DFT results

A nanosheet of MoSeTe (P3̄m1, no. 164) (number of layers: 2) was studied in PBE+D3(BJ), where its electron effective mass m* equals 0.60 m₀.
Al₆AsP₂Sb₃ (Cm, no. 8) was studied in PBEsol, where its electron effective mass m* equals 0.13 m₀.
Within r2SCAN, Pb₄HfZrTi₂O₁₂ (Imm2, no. 44) (remark: doubtful) is found to have an electron effective mass m* of 1.20 m₀.
Within rSCAN, a nanosheet of SiS₂ (P4₂/nmc, no. 137) (number of layers: 3) is found to have an electron effective mass m* of 0.28 m₀.
Within PBE, Al5P2As3 (Cm) (remark: doubtful) is found to have an electron effective mass m* of 0.35 m₀.
A nanosheet of BN (P6̄m2, no. 187) (layer number N = 1) was studied in WC (remark: doubtful), where its electron effective mass m* equals 0.93 m₀.
Within PBEsol+D3, a nanosheet of BiSb₃Se₂Te₄ (Pm, no. 6) (number of layers: 2) is found to have an electron effective mass m* of 0.08 m₀.
Within PBE+D3, Sb₂SeSI₂ (Pmc2₁, no. 26) is found to have an electron effective mass m* of 0.32 m₀.
Within LDA, WMoTe₄ (Pmma, no. 51) (remark: doubtful) is found to have an electron effective mass m* of 0.43 m₀.
Within PBE, Li₂CuMoWO₈ (P1, no. 1) is found to have an electron effective mass m* of 1.30 m₀.
Within GLLB-SC, MgCd₂ZnTe₂S₂ (P1, no. 1) is found to have an electron effective mass m* of 0.17 m₀.
Within SCAN, Cs₂SnPbCl₃Br₃ (Pm, no. 6) is found to have an electron effective mass m* of 0.23 m₀.
Within PBEsol, Zr₂GeSi₃O₁₂ (P2, no. 3) is found to have an electron effective mass m* of 1.00 m₀.
Within LDA, 3C-AlN is found to have an electron effective mass m* of 0.37 m₀.
CdIn₂Se₂S₂ (C2, no. 5) was studied in PBEsol+D3(BJ), where its electron effective mass m* equals 0.14 m₀.
Within LDA, Ge₃Sb₂Se₃Te₃ (Cm, no. 8) is found to have an electron effective mass m* of 0.18 m₀.
A nanosheet of BiSb₃Se₄Te₂ (Pm, no. 6) (number of layers: 2) was studied in PBE+D3(BJ), where its electron effective mass m* equals 0.10 m₀.
Within RPBE, Al₃InO₆ (R3, no. 146) is found to have an electron effective mass m* of 0.36 m₀.
HfZr₄O₁₀ (I4/m, no. 87) was studied in PBEsol, where its electron effective mass m* equals 0.79 m₀.
Li4TaBiNbVO12 (R3) was studied in PW91, where its electron effective mass m* equals 1.67 m₀.
A nanosheet of MgSn₃O₄ (I4mm, no. 107) (layer number N = 1) was studied in PBE+D3(BJ), where its electron effective mass m* equals 1.23 m₀.
Within PBE+D3(BJ)+U, MgCd2Zn3Se6 (P31m) is found to have an electron effective mass m* of 0.12 m₀.
Within PBEsol, Hg₂Al₃InTe₈ (C2, no. 5) (remark: doubtful) is found to have an electron effective mass m* of 0.18 m₀.
Na₃LiH₈N₄ (C2, no. 5) was studied in PBEsol, where its electron effective mass m* equals 0.47 m₀.
Within SCAN, PbHgTe₂ (R3m, no. 160) is found to have an electron effective mass m* of 0.28 m₀.
Within PBE+U, TiGeSi2N4O2 (P1) is found to have an electron effective mass m* of 2.04 m₀.
Within PW91, Zn₆SeSTe₄ (C222, no. 21) is found to have an electron effective mass m* of 0.09 m₀.
Within PBEsol, Li₄Ti₂SiGeO₁₀ (P4̄m2, no. 115) is found to have an electron effective mass m* of 2.13 m₀.
SnSi₂GeO₈ (P1, no. 1) was studied in PBEsol, where its electron effective mass m* equals 0.62 m₀.
S (P3₂21, no. 154) was studied in PBE+D3(BJ), where its electron effective mass m* equals 1.26 m₀.
Within PBEsol, GeHf₂SnSi₂N₈ (Pm, no. 6) is found to have an electron effective mass m* of 0.40 m₀.
In3Al3P3SbAs2 (P31m) was studied in PBE, where its electron effective mass m* equals 0.08 m₀.